DFT results

Cd₄Hf₃SnO₁₂ [P1̄, #2], -3% axial strain in the [001] direction
functional: DFT-HSE06
onset of the high-absorption region (α ≥ 10/μm): 5.073 eV
reflectivity at 589 nm: 11.91 %
index of refraction n for 589 nm light: 2.054
absorption index k at 589 nm: 0.000
index of refraction n for 193 nm light: 2.563
absorption index k at 193 nm: 0.427

GeSi₂ [P6₂22, #180]
functional: DFT-HSE06
DOS near EF (about ±0.2 eV): 0.326 states/eV per atom

Na₂GaBO₄ [I4̄, #82]
functional: DFT-HSE06
volume per atom: 10.7 A^3/atom

Ba₃La₃YO₉ [R3, #146]
functional: DFT-PBEsol
enthalpy of formation: -3.17 eV atom⁻¹